Simulation summary

The (001) face of NiAu8 intermetallic (space group I4/mmm) (8.0 Å thick film) was studied in PBEsol (remark: doubtful), where its density of states within about 0.2 eV of the Fermi level equals 0.393 states/eV per atom.
Within HSE12s, the (100) face of Mg4Zr5 intermetallic (space group I4/mmm) (14.1 Å thick film) is found to have a density of states within about 0.2 eV of the Fermi level of 0.892 states/eV per atom.
Within PBEsol, the (100) surface of BaMg2AgSi (space group I4mm) (6.8 Å film) is found to have a density of states within about 0.2 eV of the Fermi level of 0.652 states/eV per atom.
Within r2SCAN, the (110) face of Ti2RuAu intermetallic (space group P4/mmm) (10.7 Å thick film) (remark: doubtful) is found to have a density of states within about 0.2 eV of the Fermi level of 0.926 states/eV per atom.